With r2SCAN with half a core hole, we obtain for an O atom (neighbours Zn at 1.93 Å (which has 5 O), Zn at 1.95 Å (5 O), Ga at 1.98 Å (5 O), Zn at 2.36 Å (5 O)) in amorphous InGaZnO4 of low density (5.53 g/cm³) (defect-free, quenched sample 5, 1 eV broadening, energy scale calibrated to ZnO's measured peak) (remark: not checked against measurements; a learned potential made the glass) an O K-edge absorption cross section at the 1st of 3 peaks of 0.96 Mb, a σ_abs at O K-edge peak 2 of 3 of 0.80 Mb and an oxygen K-edge X-ray absorption cross section at peak 3 of 3 of 0.91 Mb.

With r2SCAN with a full core hole, we obtain for an O atom (neighbours Zn at 2.00 Å (which has 5 O), Zn at 2.02 Å (5 O), In at 2.14 Å (6 O), In at 2.21 Å (6 O)) in amorphous mixed oxide of indium, gallium and zinc in the atomic proportions 2:3:1 (sample 5, generated by quenching, no defect introduced, smeared by 1 eV, energy axis anchored to the peak position measured for ZnO) (remark: not checked against measurements; a learned potential made the glass) an O K-edge absorption cross section at the 1st of 3 peaks of 0.73 Mb, a σ_abs at O K-edge peak 2 of 3 of 0.89 Mb and an oxygen K-edge X-ray absorption cross section at peak 3 of 3 of 0.60 Mb.

With LAK with a full core hole on r2SCAN geometries, we obtain for an O atom (of a hydroxyl; neighbours In at 2.13 Å (which has 6 O), In at 2.29 Å (5 O), In at 2.36 Å (6 O); H at 0.968 Å; 0.97 Å from the defect) at interstitial H (charge +1; as a hydroxyl; nearest metals In at 2.5 Å, In at 2.6 Å, In at 2.7 Å, In at 2.8 Å and In at 3.2 Å) in a-InZnO (In:Zn = 5:1) (spectrum broadened by 1 eV, photon energies calibrated using the experimental ZnO peak) (remark: not checked against measurements; a learned potential made the glass) an O K-edge absorption cross section at the 1st of 2 peaks of 1.32 Mb and a σ_abs at O K-edge peak 2 of 2 of 0.94 Mb.

Calculations on an O atom (neighbours Ga at 1.82 Å (which has 5 O), Ga at 1.97 Å (5 O), In at 2.09 Å (5 O)) in a-InGaO (In:Ga = 1:2) (sample 5, generated by quenching, no defect introduced, smeared by 1 eV, energy axis anchored to the peak position measured for ZnO) with r2SCAN with half a core hole (remark: not checked against measurements; a learned potential made the glass) yield an O K-edge absorption cross section at the 1st of 3 peaks of 0.51 Mb, a σ_abs at O K-edge peak 2 of 3 of 0.78 Mb and an oxygen K-edge X-ray absorption cross section at peak 3 of 3 of 1.04 Mb.

Calculations on an O atom (neighbours Ga at 1.89 Å (which has 4 O), Ga at 1.92 Å (4 O), In at 2.25 Å (5 O), In at 2.53 Å (5 O); 2.51 Å from the defect) at an O vacancy (charge +2; the missing O was bonded to 1 In and 3 Ga; nearest metals In at 2.0 Å, Ga at 2.2 Å, Ga at 2.4 Å, Ga at 2.8 Å and Ga at 3.3 Å) in a-InGaO (In:Ga = 1:5) (spectrum broadened by 1 eV, photon energies calibrated using the experimental ZnO peak) with LAK with a full core hole on r2SCAN geometries (remark: not checked against measurements; a learned potential made the glass; includes a lasting rearrangement of the glass) yield an O K-edge absorption cross section at the 1st of 3 peaks of 1.25 Mb, a σ_abs at O K-edge peak 2 of 3 of 0.76 Mb and an oxygen K-edge X-ray absorption cross section at peak 3 of 3 of 0.65 Mb.

With r2SCAN with a full core hole, we obtain for an O atom (neighbours Ga at 1.85 Å (which has 4 O), Ga at 1.87 Å (4 O), Ga at 2.03 Å (4 O); 2.97 Å from the defect) at an O vacancy (charge +2; the missing O was bonded to 3 Ga and 1 Zn; nearest metals Ga at 1.9 Å, Zn at 2.4 Å, Ga at 2.4 Å, Ga at 2.5 Å and Ga at 3.2 Å) in a-GaZnO (Ga:Zn = 5:1) (spectrum broadened by 1 eV, photon energies calibrated using the experimental ZnO peak) (remark: not checked against measurements; a learned potential made the glass) an O K-edge absorption cross section at the 1st of 5 peaks of 1.12 Mb, a σ_abs at O K-edge peak 2 of 5 of 0.80 Mb, an oxygen K-edge X-ray absorption cross section at peak 3 of 5 of 0.54 Mb, an O K-edge XAS peak cross-section (peak 4 of 5) of 0.62 Mb and an O K-edge XAS peak cross-section (peak 5 of 5) of 0.58 Mb.

Calculations on an O atom (neighbours Ga at 1.84 Å (which has 4 O), Ga at 1.87 Å (5 O), In at 2.19 Å (5 O)) in amorphous In-Ga-Zn oxide (In:Ga:Zn = 1:4:1) (defect-free, quenched sample 4, 1 eV broadening, energy scale calibrated to ZnO's measured peak) with r2SCAN with a full core hole (remark: not checked against measurements; a learned potential made the glass) yield an O K-edge absorption cross section at the 1st of 3 peaks of 1.09 Mb, a σ_abs at O K-edge peak 2 of 3 of 0.81 Mb and an oxygen K-edge X-ray absorption cross section at peak 3 of 3 of 0.41 Mb.

Calculations on an O atom (neighbours Zn at 1.97 Å (which has 4 O), Zn at 2.02 Å (4 O), Zn at 2.02 Å (4 O), In at 2.14 Å (5 O)) in a-InZnO (In:Zn = 1:5) (sample 4, generated by quenching, no defect introduced, smeared by 1 eV, energy axis anchored to the peak position measured for ZnO) with LAK with a full core hole on r2SCAN geometries (remark: not checked against measurements; a learned potential made the glass) yield an O K-edge absorption cross section at the 1st of 3 peaks of 0.99 Mb, a σ_abs at O K-edge peak 2 of 3 of 0.69 Mb and an oxygen K-edge X-ray absorption cross section at peak 3 of 3 of 0.60 Mb.

Calculations on an O atom (neighbours In at 2.07 Å (which has 5 O), In at 2.18 Å (6 O), In at 2.18 Å (6 O); 1.93 Å from the defect) at an O vacancy (charge +2; the missing O was bonded to 4 In; nearest metals In at 2.1 Å, In at 2.2 Å, In at 2.5 Å, In at 2.7 Å and In at 3.0 Å) in amorphous In-Ga-Zn oxide (In:Ga:Zn = 10:1:1) (1 eV broadening, energy scale calibrated to ZnO's measured peak) with LAK with a full core hole on r2SCAN geometries (remark: not checked against measurements; a learned potential made the glass; includes a lasting rearrangement of the glass) yield an O K-edge absorption cross section at the 1st of 4 peaks of 1.12 Mb, a σ_abs at O K-edge peak 2 of 4 of 0.54 Mb, an oxygen K-edge X-ray absorption cross section at peak 3 of 4 of 0.60 Mb and an O K-edge XAS peak cross-section (peak 4 of 4) of 0.43 Mb.

Calculations on an O atom (neighbours Ga at 1.89 Å (which has 4 O), Zn at 1.95 Å (4 O), Ga at 1.95 Å (5 O); 2.87 Å from the defect) at an O vacancy (charge +2; the missing O was bonded to 1 In, 1 Ga and 2 Zn; nearest metals Zn at 2.6 Å, Zn at 2.9 Å, Ga at 3.1 Å, In at 3.1 Å and In at 3.4 Å) in amorphous mixed oxide of indium, gallium and zinc in the atomic proportions 3:1:2 (spectrum broadened by 1 eV, photon energies calibrated using the experimental ZnO peak) with r2SCAN with a full core hole (remark: not checked against measurements; a learned potential made the glass; includes a lasting rearrangement of the glass) yield an O K-edge absorption cross section at the 1st of 3 peaks of 1.27 Mb, a σ_abs at O K-edge peak 2 of 3 of 0.80 Mb and an oxygen K-edge X-ray absorption cross section at peak 3 of 3 of 0.44 Mb.

With r2SCAN with a full core hole, we obtain for an O atom (neighbours Ga at 1.86 Å (which has 5 O), In at 2.15 Å (6 O), In at 2.15 Å (6 O), In at 2.27 Å (6 O)) in a-InGaO (In:Ga = 3:1) (sample 6, generated by quenching, no defect introduced, smeared by 1 eV, energy axis anchored to the peak position measured for ZnO) (remark: not checked against measurements; a learned potential made the glass) an O K-edge absorption cross section at the 1st of 2 peaks of 1.19 Mb and a σ_abs at O K-edge peak 2 of 2 of 0.82 Mb.

Calculations on an O atom (neighbours Ga at 1.82 Å (which has 4 O), Ga at 1.94 Å (5 O), Ga at 1.98 Å (6 O); 2.28 Å from the defect) at an O vacancy (charge +2; the missing O was bonded to 3 Ga; nearest metals Ga at 2.1 Å, Ga at 2.1 Å, Ga at 2.2 Å, Ga at 3.1 Å and Ga at 3.1 Å) in amorphous Ga2O3 (1 eV broadening, energy scale calibrated to ZnO's measured peak) with r2SCAN with half a core hole (remark: not checked against measurements; a learned potential made the glass) yield an O K-edge absorption cross section at the 1st of 3 peaks of 1.10 Mb, a σ_abs at O K-edge peak 2 of 3 of 1.07 Mb and an oxygen K-edge X-ray absorption cross section at peak 3 of 3 of 0.93 Mb.

Calculations on an O atom (of a hydroxyl; neighbours Ga at 2.04 Å (which has 5 O), Zn at 2.19 Å (5 O), In at 2.21 Å (7 O); H at 0.974 Å; 0.97 Å from the defect) at interstitial H (charge +1; as a hydroxyl; nearest metals Zn at 2.3 Å, Ga at 2.4 Å, In at 2.6 Å, Ga at 3.0 Å and In at 3.0 Å) in amorphous mixed oxide of indium, gallium and zinc in the atomic proportions 3:2:1 (spectrum broadened by 1 eV, photon energies calibrated using the experimental ZnO peak) with LAK with a full core hole on r2SCAN geometries (remark: not checked against measurements; a learned potential made the glass) yield an O K-edge absorption cross section at the 1st of 2 peaks of 1.26 Mb and a σ_abs at O K-edge peak 2 of 2 of 0.58 Mb.

Calculations on an O atom (neighbours Ga at 1.80 Å (which has 4 O), Zn at 1.95 Å (4 O), Zn at 1.98 Å (4 O); 3.4 Å from the defect) at an O vacancy (charge 0; the missing O was bonded to 2 Ga and 1 Zn; nearest metals Ga at 1.5 Å, Ga at 1.7 Å, Zn at 2.5 Å, Ga at 3.5 Å and Ga at 3.8 Å) in a-GaZnO (Ga:Zn = 1:1) (spectrum broadened by 1 eV, photon energies calibrated using the experimental ZnO peak) with r2SCAN with half a core hole (remark: not checked against measurements; a learned potential made the glass) yield an O K-edge absorption cross section at the 1st of 3 peaks of 1.04 Mb, a σ_abs at O K-edge peak 2 of 3 of 0.96 Mb and an oxygen K-edge X-ray absorption cross section at peak 3 of 3 of 0.57 Mb.

With r2SCAN with half a core hole, we obtain for an O atom (neighbours Ga at 1.87 Å (which has 4 O), Ga at 1.94 Å (4 O), Zn at 2.02 Å (4 O), In at 2.28 Å (6 O)) in amorphous mixed oxide of indium, gallium and zinc in the atomic proportions 1:3:6 (sample 6, generated by quenching, no defect introduced, smeared by 1 eV, energy axis anchored to the peak position measured for ZnO) (remark: not checked against measurements; a learned potential made the glass) an O K-edge absorption cross section at the 1st of 2 peaks of 0.96 Mb and a σ_abs at O K-edge peak 2 of 2 of 1.31 Mb.

Calculations on an O atom (neighbours Zn at 2.03 Å (which has 4 O), In at 2.18 Å (4 O), In at 2.42 Å (5 O), In at 2.42 Å (6 O); 2.07 Å from the defect) at an O vacancy (charge +2; the missing O was bonded to 1 In and 2 Zn; nearest metals Zn at 2.0 Å, Zn at 2.1 Å, In at 2.2 Å, Zn at 3.4 Å and Zn at 3.6 Å) in a-InZnO (In:Zn = 1:1) (spectrum broadened by 1 eV, photon energies calibrated using the experimental ZnO peak) with LAK with a full core hole on r2SCAN geometries (remark: not checked against measurements; a learned potential made the glass) yield an O K-edge absorption cross section at the 1st of 2 peaks of 0.88 Mb and a σ_abs at O K-edge peak 2 of 2 of 0.64 Mb.

With LAK with a full core hole on r2SCAN geometries, we obtain for an O atom (of a hydroxyl; neighbours Zn at 2.06 Å (which has 4 O), In at 2.16 Å (5 O), In at 2.30 Å (6 O); H at 1.019 Å; 1.02 Å from the defect) at interstitial H (charge +1; as a hydroxyl; nearest metals Zn at 2.3 Å, Zn at 2.4 Å, In at 2.6 Å, In at 2.8 Å and In at 2.9 Å) in a-InZnO (In:Zn = 1:3) (spectrum broadened by 1 eV, photon energies calibrated using the experimental ZnO peak) (remark: not checked against measurements; a learned potential made the glass) an O K-edge absorption cross section at the 1st of 2 peaks of 0.84 Mb and a σ_abs at O K-edge peak 2 of 2 of 1.48 Mb.

With LAK with a full core hole on r2SCAN geometries, we obtain for an O atom (neighbours Ga at 1.85 Å (which has 4 O), In at 2.15 Å (5 O), In at 2.22 Å (6 O), In at 2.23 Å (5 O); 1.47 Å from the defect) at an O vacancy (charge +2; the missing O was bonded to 3 In and 1 Ga; nearest metals In at 2.0 Å, In at 2.1 Å, Ga at 2.3 Å, In at 2.5 Å and Ga at 3.3 Å) in a-InGaO (In:Ga = 1:1) (spectrum broadened by 1 eV, photon energies calibrated using the experimental ZnO peak) (remark: not checked against measurements; a learned potential made the glass) an O K-edge absorption cross section at the 1st of 3 peaks of 1.15 Mb, a σ_abs at O K-edge peak 2 of 3 of 0.80 Mb and an oxygen K-edge X-ray absorption cross section at peak 3 of 3 of 0.55 Mb.

With r2SCAN with half a core hole, we obtain for an O atom (neighbours Ga at 1.85 Å (which has 4 O), Zn at 1.93 Å (4 O), Zn at 1.94 Å (4 O)) in a-GaZnO (Ga:Zn = 1:2) (sample 7, generated by quenching, no defect introduced, smeared by 1 eV, energy axis anchored to the peak position measured for ZnO) (remark: not checked against measurements; a learned potential made the glass) an O K-edge absorption cross section at the 1st of 2 peaks of 1.34 Mb and a σ_abs at O K-edge peak 2 of 2 of 0.61 Mb.

With LAK with a full core hole on r2SCAN geometries, we obtain for the mean spectrum of 8 random O atoms in amorphous In-Ga-Zn oxide (In:Ga:Zn = 1:2:1) (defect-free, quenched sample 8, 1 eV broadening, energy scale calibrated to ZnO's measured peak) (remark: not checked against measurements; a learned potential made the glass) a σ_peak of the O K-edge absorption (single peak) of 1.01 Mb.

With r2SCAN with half a core hole, we obtain for an O atom (neighbours In at 2.16 Å (which has 6 O), In at 2.17 Å (6 O), In at 2.19 Å (5 O), In at 2.20 Å (5 O); 2.98 Å from the defect) at an O vacancy (charge +2; the missing O was bonded to 2 In and 2 Zn; nearest metals In at 2.3 Å, In at 2.6 Å, Zn at 2.7 Å, Zn at 3.0 Å and Zn at 3.1 Å) in amorphous mixed oxide of indium, gallium and zinc in the atomic proportions 2:1:3 (spectrum broadened by 1 eV, photon energies calibrated using the experimental ZnO peak) (remark: not checked against measurements; a learned potential made the glass) an O K-edge absorption cross section at the 1st of 3 peaks of 1.30 Mb, a σ_abs at O K-edge peak 2 of 3 of 0.95 Mb and an oxygen K-edge X-ray absorption cross section at peak 3 of 3 of 0.77 Mb.

With r2SCAN with half a core hole, we obtain for an O atom (neighbours Ga at 1.81 Å (which has 4 O), Zn at 1.93 Å (4 O), Zn at 1.95 Å (4 O)) in a-GaZnO (Ga:Zn = 2:1) (sample 7, generated by quenching, no defect introduced, smeared by 1 eV, energy axis anchored to the peak position measured for ZnO) (remark: not checked against measurements; a learned potential made the glass) an O K-edge absorption cross section at the 1st of 3 peaks of 1.12 Mb, a σ_abs at O K-edge peak 2 of 3 of 0.80 Mb and an oxygen K-edge X-ray absorption cross section at peak 3 of 3 of 0.50 Mb.

With r2SCAN with a full core hole, we obtain for an O atom (neighbours Zn at 1.95 Å (which has 4 O), Zn at 1.96 Å (4 O), Zn at 2.01 Å (4 O), In at 2.28 Å (7 O)) in a-InZnO (In:Zn = 1:2) (sample 3, generated by quenching, no defect introduced, smeared by 1 eV, energy axis anchored to the peak position measured for ZnO) (remark: not checked against measurements; a learned potential made the glass) an O K-edge absorption cross section at the 1st of 3 peaks of 0.96 Mb, a σ_abs at O K-edge peak 2 of 3 of 1.03 Mb and an oxygen K-edge X-ray absorption cross section at peak 3 of 3 of 0.40 Mb.

With LAK with a full core hole on r2SCAN geometries, we obtain for an O atom (neighbours Zn at 2.00 Å (which has 4 O), In at 2.09 Å (4 O), Zn at 2.11 Å (4 O), In at 2.30 Å (6 O); 2.69 Å from the defect) at an O vacancy (charge +2; the missing O was bonded to 2 In and 2 Zn; nearest metals Zn at 2.1 Å, In at 2.2 Å, In at 2.3 Å, Zn at 2.4 Å and Zn at 3.2 Å) in amorphous In-Ga-Zn oxide (In:Ga:Zn = 5:1:6) (1 eV broadening, energy scale calibrated to ZnO's measured peak) (remark: not checked against measurements; a learned potential made the glass) a σ_peak of the O K-edge absorption (single peak) of 1.18 Mb.

With r2SCAN with half a core hole, we obtain for an O atom (neighbours Zn at 1.88 Å (which has 3 O), In at 2.04 Å (6 O), In at 2.13 Å (5 O)) in a-InZnO (In:Zn = 2:1) (sample 6, generated by quenching, no defect introduced, smeared by 1 eV, energy axis anchored to the peak position measured for ZnO) (remark: not checked against measurements; a learned potential made the glass) an O K-edge absorption cross section at the 1st of 3 peaks of 1.14 Mb, a σ_abs at O K-edge peak 2 of 3 of 0.69 Mb and an oxygen K-edge X-ray absorption cross section at peak 3 of 3 of 0.79 Mb.

Calculations on an O atom (neighbours Ga at 1.89 Å (which has 5 O), Zn at 2.07 Å (5 O), Zn at 2.09 Å (4 O), In at 2.14 Å (5 O)) in amorphous In-Ga-Zn oxide (In:Ga:Zn = 2:1:1) (defect-free, quenched sample 6, 1 eV broadening, energy scale calibrated to ZnO's measured peak) with LAK with a full core hole on r2SCAN geometries (remark: not checked against measurements; a learned potential made the glass) yield an O K-edge absorption cross section at the 1st of 2 peaks of 1.17 Mb and a σ_abs at O K-edge peak 2 of 2 of 0.91 Mb.